First-principles data

Crystal  Space group  Functional  E_form [eV/atom]
Rb2SrSn2Te4  C2/m, monoclinic  r²SCAN+rVV10  -1.03
Ni3RhCu2  C2/c, monoclinic  r2SCAN meta-GGA  0.06
La2RhAl3  P6_3/mmc, hexagonal  r2SCAN meta-GGA  -0.69
Pd13Al2  P-1, triclinic  r2SCAN meta-GGA  -0.35
BaGd2Si3O10  P21/m  r2SCAN meta-GGA  -3.39
La2Ni2Ag  P4/mbm, tetragonal  r2SCAN meta-GGA  -0.27
C8H8O4F2  P-1  r²SCAN+rVV10  -0.56
HfMn11B  P1, triclinic  r2SCAN meta-GGA  0.02
C4H14ClErO9  C2/c, monoclinic  r²SCAN+rVV10  -1.20
Bi2FeIrO8  Cmmm  r²SCAN+U  -1.13
AgNbS3  P-1, triclinic  r²SCAN+rVV10  -0.75
Ti3Zn2Ga  P4/mmm, tetragonal  r2SCAN meta-GGA  -0.35